Calculated properties

| Crystal | System | Theory | Remark | Result |
|---|---|---|---|---|
| InGaZnO4 (amorphous) | O atom (neighbours Ga at 1.84 Å (which has 4 O), Zn at 2.02 Å (4 O), In at 2.11 Å (5 O); 3.22 Å from the defect) at an O vacancy (charge +2; the missing O was bonded to 4 Zn; nearest metals Zn at 2.3 Å, Zn at 2.4 Å, Zn at 2.4 Å, Zn at 3.3 Å and Zn at 3.4 Å) | r²SCAN | not checked against measurements; a learned potential made the glass; without the cell's charged background, about 0.2 eV higher per unit of positive charge; with the core hole its sign may differ | initial-state O 1s core-level binding energy shift relative to the O average in the defect-free film -0.06 eV; initial-state O 1s core-level binding energy shift relative to the same atom in the defect-free structure -0.95 eV |
| amorphous In-Ga mixed oxide with a molar In-to-Ga ratio of 2:1 | O atom (bonded to 1 In and 1 Ga; to 2 In and 1 Ga without the defect; 1.51 Å from the defect) at interstitial H (charge +1; as a hydroxyl; nearest metals In at 2.3 Å, Ga at 2.4 Å, Ga at 2.7 Å, In at 3.0 Å and In at 3.2 Å) | r²SCAN | not checked against measurements; a learned potential made the glass; without the cell's charged background, about 0.2 eV higher per unit of positive charge; with the core hole its sign may differ | initial-state O 1s core-level binding energy shift relative to the O average in the defect-free film -0.21 eV; initial-state O 1s core-level binding energy shift relative to the same atom in the defect-free structure 0.05 eV |
| amorphous In-Zn mixed oxide with a molar In-to-Zn ratio of 2:1 | O atom (bonded to 1 In and 3 Zn; 3.58 Å from the defect) at an O vacancy holding one H (charge +1; as H on metal; the missing O was bonded to 4 In and 1 Zn; nearest metals Zn at 2.1 Å, In at 2.3 Å, In at 2.3 Å, In at 2.5 Å and In at 2.7 Å) | r²SCAN | not checked against measurements; a learned potential made the glass; without the cell's charged background, about 0.2 eV higher per unit of positive charge; with the core hole its sign may differ | initial-state O 1s core-level binding energy shift relative to the O average in the defect-free film -0.01 eV; initial-state O 1s core-level binding energy shift relative to the same atom in the defect-free structure 0.09 eV |
| amorphous In-Ga mixed oxide with a molar In-to-Ga ratio of 3:1 | O atom (bonded to 3 In; 3.12 Å from the defect) at an O vacancy (charge 0; the missing O was bonded to 3 In and 1 Ga; nearest metals In at 1.7 Å, In at 2.0 Å, Ga at 2.4 Å, In at 2.7 Å and In at 3.6 Å) | r²SCAN | not checked against measurements; a learned potential made the glass; with the core hole its sign may differ | initial-state O 1s core-level binding energy shift relative to the O average in the defect-free film -0.37 eV; initial-state O 1s core-level binding energy shift relative to the same atom in the defect-free structure -0.13 eV |
| amorphous indium gallium zinc oxide with an atomic ratio of In:Ga:Zn = 1:4:1 | O atom (bonded to 3 Ga; 1.99 Å from the defect) at interstitial H (charge +1; as a hydroxyl; nearest metals Ga at 2.4 Å, Ga at 2.4 Å, Ga at 2.8 Å, Zn at 3.0 Å and Ga at 3.1 Å) | r²SCAN | not checked against measurements; a learned potential made the glass; without the cell's charged background, about 0.2 eV higher per unit of positive charge; with the core hole its sign may differ | initial-state O 1s core-level binding energy shift relative to the O average in the defect-free film 0.04 eV; initial-state O 1s core-level binding energy shift relative to the same atom in the defect-free structure 0.34 eV |
| amorphous Ga-Zn mixed oxide with a molar Ga-to-Zn ratio of 1:2 | O atom (bonded to 1 Ga and 2 Zn; 3.46 Å from the defect) at an O vacancy (charge 0; the missing O was bonded to 4 Zn; nearest metals Zn at 1.5 Å, Zn at 1.6 Å, Zn at 1.9 Å, Zn at 2.2 Å and Zn at 3.1 Å) | r²SCAN | not checked against measurements; a learned potential made the glass; with the core hole its sign may differ | initial-state O 1s core-level binding energy shift relative to the O average in the defect-free film 0.35 eV; initial-state O 1s core-level binding energy shift relative to the same atom in the defect-free structure 0.14 eV |
| amorphous Ga-Zn mixed oxide with a molar Ga-to-Zn ratio of 1:1 | O atom (bonded to 2 Ga and 2 Zn; 3.76 Å from the defect) at interstitial H (charge +1; as a hydroxyl; nearest metals Zn at 2.2 Å, Ga at 2.3 Å, Zn at 2.4 Å, Zn at 2.6 Å and Ga at 2.6 Å) | r²SCAN | not checked against measurements; a learned potential made the glass; without the cell's charged background, about 0.2 eV higher per unit of positive charge; with the core hole its sign may differ | initial-state O 1s core-level binding energy shift relative to the O average in the defect-free film 0.61 eV; initial-state O 1s core-level binding energy shift relative to the same atom in the defect-free structure 0.14 eV |
| Ga2O3 (amorphous) | O atom (bonded to 3 Ga; 2.76 Å from the defect) (the higher in shift of 2 such) at an O vacancy holding one H (charge +1; as H on metal; the missing O was bonded to 3 Ga; nearest metals Ga at 1.9 Å, Ga at 2.2 Å, Ga at 2.6 Å, Ga at 2.7 Å and Ga at 2.9 Å) | r²SCAN | not checked against measurements; a learned potential made the glass; without the cell's charged background, about 0.2 eV higher per unit of positive charge; with the core hole its sign may differ | initial-state O 1s core-level binding energy shift relative to the O average in the defect-free film 0.53 eV; initial-state O 1s core-level binding energy shift relative to the same atom in the defect-free structure 0.06 eV |
| amorphous In-Ga mixed oxide with a molar In-to-Ga ratio of 1:5 | O atom (bonded to 3 Ga; to 2 Ga without the defect; 3.54 Å from the defect) at an O vacancy holding one H (charge +1; as H on metal; the missing O was bonded to 3 Ga; nearest metals Ga at 1.9 Å, Ga at 2.1 Å, Ga at 2.4 Å, Ga at 3.4 Å and Ga at 3.6 Å) | r²SCAN | not checked against measurements; a learned potential made the glass; includes a lasting rearrangement of the glass; without the cell's charged background, about 0.2 eV higher per unit of positive charge; with the core hole its sign may differ | initial-state O 1s core-level binding energy shift relative to the O average in the defect-free film -0.36 eV; initial-state O 1s core-level binding energy shift relative to the same atom in the defect-free structure 0.43 eV |
| amorphous In-Zn mixed oxide with a molar In-to-Zn ratio of 1:1 | O atom (bonded to 1 In and 3 Zn; 3.43 Å from the defect) (the higher in shift of 2 such) at an O vacancy holding one H (charge -1; as H on metal; the missing O was bonded to 1 In and 2 Zn; nearest metals Zn at 1.7 Å, In at 1.9 Å, Zn at 2.0 Å, Zn at 3.1 Å and Zn at 3.4 Å) | r²SCAN | not checked against measurements; a learned potential made the glass; it may ionize in a larger cell; metals trap two of the electrons, and in HSE06 such forms are almost never as stable as charge +1; without the cell's charged background, about 0.2 eV higher per unit of positive charge; with the core hole its sign may differ | initial-state O 1s core-level binding energy shift relative to the O average in the defect-free film -0.16 eV; initial-state O 1s core-level binding energy shift relative to the same atom in the defect-free structure -0.17 eV |
| amorphous In-Ga mixed oxide with a molar In-to-Ga ratio of 1:2 | O atom (bonded to 2 In and 2 Ga; to 1 In and 2 Ga without the defect; 2.87 Å from the defect) at interstitial H (charge -1; as a hydroxyl; nearest metals Ga at 2.3 Å, In at 2.5 Å, In at 2.5 Å, In at 2.8 Å and Ga at 3.1 Å) | r²SCAN | not checked against measurements; a learned potential made the glass; metals trap two of the electrons, and in HSE06 such forms are almost never as stable as charge +1; includes a lasting rearrangement of the glass; without the cell's charged background, about 0.2 eV higher per unit of positive charge; with the core hole its sign may differ | initial-state O 1s core-level binding energy shift relative to the O average in the defect-free film -0.20 eV; initial-state O 1s core-level binding energy shift relative to the same atom in the defect-free structure -0.02 eV |
| amorphous indium gallium zinc oxide with an atomic ratio of In:Ga:Zn = 2:1:1 | O atom (bonded to 4 In; 3.34 Å from the defect) at an O vacancy holding one H (charge -1; as H on metal; the missing O was bonded to 1 In, 2 Ga and 1 Zn; nearest metals Ga at 1.6 Å, Ga at 1.6 Å, Zn at 2.1 Å, In at 2.1 Å and In at 3.7 Å) | r²SCAN | not checked against measurements; a learned potential made the glass; it may ionize in a larger cell; metals trap two of the electrons, and in HSE06 such forms are almost never as stable as charge +1; without the cell's charged background, about 0.2 eV higher per unit of positive charge; with the core hole its sign may differ | initial-state O 1s core-level binding energy shift relative to the O average in the defect-free film 0.23 eV; initial-state O 1s core-level binding energy shift relative to the same atom in the defect-free structure 0.02 eV |
| amorphous In-Zn mixed oxide with a molar In-to-Zn ratio of 1:3 | O atom (bonded to 4 Zn; 3.77 Å from the defect) at an O vacancy with one H 3.2 Å away (charge -1; as H on metal; the missing O was bonded to 4 Zn; the metals nearest to the vacant site are Zn at 1.5 Å, Zn at 1.6 Å, Zn at 2.0 Å, Zn at 2.7 Å and Zn at 3.2 Å) | r²SCAN | not checked against measurements; a learned potential made the glass; it may ionize in a larger cell; metals trap two of the electrons, and in HSE06 such forms are almost never as stable as charge +1; without the cell's charged background, about 0.2 eV higher per unit of positive charge; with the core hole its sign may differ | initial-state O 1s core-level binding energy shift relative to the O average in the defect-free film -0.52 eV; initial-state O 1s core-level binding energy shift relative to the same atom in the defect-free structure -0.21 eV |
| amorphous Ga-Zn mixed oxide with a molar Ga-to-Zn ratio of 5:1 | O atom (bonded to 3 Ga and 1 Zn; 3.73 Å from the defect) at an O vacancy holding one H (charge +1; as H on metal; the missing O was bonded to 3 Ga; nearest metals Ga at 1.7 Å, Ga at 2.3 Å, Ga at 2.5 Å, Ga at 2.9 Å and Ga at 3.3 Å) | r²SCAN | not checked against measurements; a learned potential made the glass; without the cell's charged background, about 0.2 eV higher per unit of positive charge; with the core hole its sign may differ | initial-state O 1s core-level binding energy shift relative to the O average in the defect-free film 0.27 eV; initial-state O 1s core-level binding energy shift relative to the same atom in the defect-free structure 0.10 eV |
| amorphous Ga-Zn mixed oxide with a molar Ga-to-Zn ratio of 2:1 | O atom (bonded to 2 Ga and 1 Zn; 3.20 Å from the defect) (the lower in shift of 2 such) at an O vacancy (charge +2; the missing O was bonded to 3 Ga; nearest metals Ga at 1.9 Å, Ga at 1.9 Å, Ga at 2.1 Å, Ga at 3.2 Å and Zn at 3.5 Å) | r²SCAN | not checked against measurements; a learned potential made the glass; includes a lasting rearrangement of the glass; without the cell's charged background, about 0.2 eV higher per unit of positive charge; with the core hole its sign may differ | initial-state O 1s core-level binding energy shift relative to the O average in the defect-free film -0.26 eV; initial-state O 1s core-level binding energy shift relative to the same atom in the defect-free structure -0.11 eV |
| amorphous indium gallium zinc oxide with an atomic ratio of In:Ga:Zn = 2:3:1 | O atom (bonded to 2 In, 1 Ga and 1 Zn; 3.91 Å from the defect) at an O vacancy (charge +2; the missing O was bonded to 1 In and 2 Ga; nearest metals Ga at 1.9 Å, In at 2.0 Å, Ga at 2.2 Å, In at 2.9 Å and Ga at 3.6 Å) | r²SCAN | not checked against measurements; a learned potential made the glass; includes a lasting rearrangement of the glass; without the cell's charged background, about 0.2 eV higher per unit of positive charge; with the core hole its sign may differ | initial-state O 1s core-level binding energy shift relative to the O average in the defect-free film -0.22 eV; initial-state O 1s core-level binding energy shift relative to the same atom in the defect-free structure 0.33 eV |
| amorphous indium gallium zinc oxide with an atomic ratio of In:Ga:Zn = 4:1:1 | O atom (of a hydroxyl; neighbours In at 2.23 Å (which has 5 O), In at 2.24 Å (6 O), In at 2.27 Å (6 O); H at 0.987 Å; 0.99 Å from the defect) at two interstitial H from a split H2 (charge 0; as one H on metal and a hydroxyl; the metals nearest to either H are In at 1.8 Å, In at 2.6 Å, In at 2.6 Å, In at 2.6 Å and In at 2.7 Å) | r²SCAN | not checked against measurements; a learned potential made the glass; with the core hole its sign may differ | initial-state O 1s core-level binding energy shift relative to the O average in the defect-free film 1.29 eV; initial-state O 1s core-level binding energy shift relative to the same atom in the defect-free structure 1.65 eV |
| amorphous indium gallium zinc oxide with an atomic ratio of In:Ga:Zn = 3:1:1 | O atom (bonded to 1 In, 1 Ga and 1 Zn; 2.36 Å from the defect) at interstitial H (charge -1; as a hydroxyl; nearest metals Ga at 2.5 Å, In at 2.6 Å, In at 2.7 Å, Zn at 2.8 Å and In at 2.8 Å) | r²SCAN | not checked against measurements; a learned potential made the glass; it may ionize in a larger cell; metals trap two of the electrons, and in HSE06 such forms are almost never as stable as charge +1; without the cell's charged background, about 0.2 eV higher per unit of positive charge; with the core hole its sign may differ | initial-state O 1s core-level binding energy shift relative to the O average in the defect-free film -0.06 eV; initial-state O 1s core-level binding energy shift relative to the same atom in the defect-free structure -0.08 eV |
| amorphous In-Zn mixed oxide with a molar In-to-Zn ratio of 5:1 | O atom (bonded to 2 In and 2 Zn; 3.64 Å from the defect) at interstitial H (charge +1; as a hydroxyl; nearest metals Zn at 2.5 Å, In at 2.6 Å, In at 2.6 Å, In at 3.0 Å and Zn at 3.2 Å) | r²SCAN | not checked against measurements; a learned potential made the glass; without the cell's charged background, about 0.2 eV higher per unit of positive charge; with the core hole its sign may differ | initial-state O 1s core-level binding energy shift relative to the O average in the defect-free film -0.03 eV; initial-state O 1s core-level binding energy shift relative to the same atom in the defect-free structure 0.01 eV |
| amorphous In-Ga mixed oxide with a molar In-to-Ga ratio of 1:1 | O atom (bonded to 1 In and 2 Ga; 2.94 Å from the defect) at an O vacancy holding one H (charge -1; as H on metal; the missing O was bonded to 1 In and 2 Ga; nearest metals Ga at 1.7 Å, In at 2.0 Å, Ga at 3.0 Å, Ga at 3.5 Å and Ga at 3.5 Å) | r²SCAN | not checked against measurements; a learned potential made the glass; it may ionize in a larger cell; metals trap two of the electrons, and in HSE06 such forms are almost never as stable as charge +1; includes a lasting rearrangement of the glass; without the cell's charged background, about 0.2 eV higher per unit of positive charge; with the core hole its sign may differ | initial-state O 1s core-level binding energy shift relative to the O average in the defect-free film 0.19 eV; initial-state O 1s core-level binding energy shift relative to the same atom in the defect-free structure 0.27 eV |
| amorphous indium gallium zinc oxide with an atomic ratio of In:Ga:Zn = 2:1:3 | O atom (bonded to 2 In and 1 Ga; to 3 In and 1 Ga without the defect; 2.25 Å from the defect) at an O vacancy (charge +2; the missing O was bonded to 3 In and 1 Zn; nearest metals Zn at 2.1 Å, In at 2.2 Å, In at 2.4 Å, In at 2.6 Å and In at 3.5 Å) | r²SCAN | not checked against measurements; a learned potential made the glass; includes a lasting rearrangement of the glass; without the cell's charged background, about 0.2 eV higher per unit of positive charge; with the core hole its sign may differ | initial-state O 1s core-level binding energy shift relative to the O average in the defect-free film 0.10 eV; initial-state O 1s core-level binding energy shift relative to the same atom in the defect-free structure 0.32 eV |
| In2O3 (amorphous) | O atom (bonded to 3 In; 3.57 Å from the defect) at interstitial H (charge +1; as a hydroxyl; nearest metals In at 2.6 Å, In at 2.7 Å, In at 3.1 Å, In at 3.3 Å and In at 3.4 Å) | r²SCAN | not checked against measurements; a learned potential made the glass; includes a lasting rearrangement of the glass; without the cell's charged background, about 0.2 eV higher per unit of positive charge; with the core hole its sign may differ | initial-state O 1s core-level binding energy shift relative to the O average in the defect-free film 0.32 eV; initial-state O 1s core-level binding energy shift relative to the same atom in the defect-free structure 0.56 eV |
| amorphous indium gallium zinc oxide with an atomic ratio of In:Ga:Zn = 1:1:4 | O atom (bonded to 1 Ga and 2 Zn; 3.07 Å from the defect) at interstitial H (charge +1; as a hydroxyl; nearest metals Zn at 2.4 Å, Zn at 2.4 Å, Zn at 2.4 Å, Zn at 2.6 Å and In at 2.7 Å) | r²SCAN | not checked against measurements; a learned potential made the glass; includes a lasting rearrangement of the glass; without the cell's charged background, about 0.2 eV higher per unit of positive charge; with the core hole its sign may differ | initial-state O 1s core-level binding energy shift relative to the O average in the defect-free film -0.58 eV; initial-state O 1s core-level binding energy shift relative to the same atom in the defect-free structure 0.08 eV |
| amorphous Ga-Zn mixed oxide with a molar Ga-to-Zn ratio of 1:5 | O atom (bonded to 4 Zn; 1.51 Å from the defect) at an O vacancy holding one H (charge +1; as H on metal; the missing O was bonded to 1 Ga and 3 Zn; nearest metals Zn at 1.9 Å, Ga at 2.0 Å, Zn at 2.0 Å, Zn at 2.4 Å and Zn at 3.1 Å) | r²SCAN | not checked against measurements; a learned potential made the glass; without the cell's charged background, about 0.2 eV higher per unit of positive charge; with the core hole its sign may differ | initial-state O 1s core-level binding energy shift relative to the O average in the defect-free film -0.03 eV; initial-state O 1s core-level binding energy shift relative to the same atom in the defect-free structure 0.36 eV |
| amorphous indium gallium zinc oxide with an atomic ratio of In:Ga:Zn = 1:2:1 | O atom (bonded to 1 In, 1 Ga and 1 Zn; 3.30 Å from the defect) at interstitial H (charge -1; as a hydroxyl; nearest metals Ga at 2.3 Å, Ga at 2.4 Å, In at 2.5 Å, Ga at 2.6 Å and In at 2.9 Å) | r²SCAN | not checked against measurements; a learned potential made the glass; metals trap two of the electrons, and in HSE06 such forms are almost never as stable as charge +1; includes a lasting rearrangement of the glass; without the cell's charged background, about 0.2 eV higher per unit of positive charge; with the core hole its sign may differ | initial-state O 1s core-level binding energy shift relative to the O average in the defect-free film 0.35 eV; initial-state O 1s core-level binding energy shift relative to the same atom in the defect-free structure 0.10 eV |
| amorphous indium gallium zinc oxide with an atomic ratio of In:Ga:Zn = 5:1:3 | O atom (bonded to 2 In and 2 Zn; 2.82 Å from the defect) at an O vacancy holding one H (charge -1; as H on metal; the missing O was bonded to 2 In and 2 Zn; nearest metals Zn at 1.7 Å, Zn at 2.0 Å, In at 2.3 Å, In at 2.4 Å and Ga at 3.5 Å) | r²SCAN | not checked against measurements; a learned potential made the glass; it may ionize in a larger cell; metals trap two of the electrons, and in HSE06 such forms are almost never as stable as charge +1; without the cell's charged background, about 0.2 eV higher per unit of positive charge; with the core hole its sign may differ | initial-state O 1s core-level binding energy shift relative to the O average in the defect-free film 0.04 eV; initial-state O 1s core-level binding energy shift relative to the same atom in the defect-free structure 0.13 eV |
| amorphous In-Zn mixed oxide with a molar In-to-Zn ratio of 1:2 | O atom (bonded to 2 In and 2 Zn; 2.55 Å from the defect) at two interstitial H from a split H2 (charge 0; as one H on metal and a hydroxyl; the metals nearest to either H are Zn at 1.6 Å, Zn at 2.4 Å, Zn at 2.4 Å, Zn at 2.5 Å and In at 2.6 Å) | r²SCAN | not checked against measurements; a learned potential made the glass; with the core hole its sign may differ | initial-state O 1s core-level binding energy shift relative to the O average in the defect-free film -0.18 eV; initial-state O 1s core-level binding energy shift relative to the same atom in the defect-free structure -0.02 eV |
| amorphous indium gallium zinc oxide with an atomic ratio of In:Ga:Zn = 1:3:6 | O atom (neighbours Zn at 1.89 Å (which has 3 O), Zn at 1.99 Å (5 O), Zn at 2.00 Å (4 O), In at 2.23 Å (5 O)), defect-free, melt-quenched sample 5 | r²SCAN | not checked against measurements; a learned potential made the glass | initial-state O 1s core-level binding energy shift relative to the O average in the defect-free film 0.11 eV |
| amorphous In-Zn oxide (In:Zn = 1:5) | O atom (bonded to 3 Zn; to 4 Zn without the defect; 3.88 Å from the defect) at an O vacancy (charge +2; the missing O was bonded to 4 Zn; nearest metals Zn at 1.7 Å, Zn at 2.4 Å, Zn at 2.7 Å, Zn at 2.9 Å and In at 3.1 Å) | r²SCAN | not checked against measurements; a learned potential made the glass; includes a lasting rearrangement of the glass; without the cell's charged background, about 0.2 eV higher per unit of positive charge; with the core hole its sign may differ | initial-state O 1s core-level binding energy shift relative to the O average in the defect-free film -0.33 eV; initial-state O 1s core-level binding energy shift relative to the same atom in the defect-free structure 0.08 eV |
| amorphous indium gallium zinc oxide with an atomic ratio of In:Ga:Zn = 3:1:2 | O atom (bonded to 1 In and 3 Zn; 3.17 Å from the defect) at an O vacancy (charge 0; the missing O was bonded to 1 In and 2 Zn; nearest metals Zn at 1.7 Å, Zn at 1.8 Å, In at 1.8 Å, In at 3.2 Å and Ga at 3.5 Å) | r²SCAN | not checked against measurements; a learned potential made the glass; with the core hole its sign may differ | initial-state O 1s core-level binding energy shift relative to the O average in the defect-free film -0.49 eV; initial-state O 1s core-level binding energy shift relative to the same atom in the defect-free structure 0.04 eV |
| amorphous indium gallium zinc oxide with an atomic ratio of In:Ga:Zn = 4:2:3 | O atom (bonded to 3 In and 1 Zn; 3.56 Å from the defect) at an O vacancy with one H 2.7 Å away (charge -1; as H on metal; the missing O was bonded to 1 In, 1 Ga and 1 Zn; the metals nearest to the vacant site are Zn at 1.8 Å, In at 1.8 Å, In at 2.8 Å, In at 2.9 Å and Ga at 3.1 Å) | r²SCAN | not checked against measurements; a learned potential made the glass; metals trap two of the electrons, and in HSE06 such forms are almost never as stable as charge +1; without the cell's charged background, about 0.2 eV higher per unit of positive charge; with the core hole its sign may differ | initial-state O 1s core-level binding energy shift relative to the O average in the defect-free film -0.02 eV; initial-state O 1s core-level binding energy shift relative to the same atom in the defect-free structure -0.25 eV |
| amorphous In-Ga-Zn oxide (In:Ga:Zn = 5:1:6) | O atom (bonded to 3 In and 1 Zn; 3.24 Å from the defect) at interstitial H (charge +1; as a hydroxyl; nearest metals In at 2.6 Å, In at 2.6 Å, Zn at 2.7 Å, Zn at 2.7 Å and In at 3.0 Å) | r²SCAN | not checked against measurements; a learned potential made the glass; without the cell's charged background, about 0.2 eV higher per unit of positive charge; with the core hole its sign may differ | initial-state O 1s core-level binding energy shift relative to the O average in the defect-free film 0.02 eV; initial-state O 1s core-level binding energy shift relative to the same atom in the defect-free structure 0.07 eV |